Simulation summary

Formula, Space group, System, Theory, Remark, "Near-Fermi-level density of states (DOS, window half-width ≈ 0.4 eV) [states/eV per atom]"
Zr3Nb2Ge3, P63/mcm, -, HSE06 hybrid DFT, -, 0.448
Sc6ZnIn, P4/mmm, "neutral In vacancy, 32-atom cell", HSE06 hybrid DFT, -, 1.075
WMo10, C2/m, -, HSE06 hybrid DFT, -, 0.453
NbIrNi4, F-43m, "neutral nickel-on-iridium antisite defect (NiIr), simulation box of 24 atoms", r²SCAN+rVV10, -, 0.993
AuCu4Zn4, I4/mmm, "mercury substituting for zinc (HgZn), on 1 of 12 sublattice sites", WC, -, 0.286
Ta2NbMoB4, Amm2, "neutral hydrogen at an interstitial site (H_i), simulation box of 24 atoms", HISS, -, 0.248
CoNi2InSb, P-6m2, "mercury substituting for indium (HgIn), on 1 of 6 sublattice sites", HSE06 hybrid DFT, "doubtful: the cells may be in different spin or electronic states, so their differences needn't come from the stated change", 0.336
Ta2Au, Fmmm, "zirconium substituting for tantalum (ZrTa), doped with 5.56% zirconium", HSE06 hybrid DFT, -, 0.534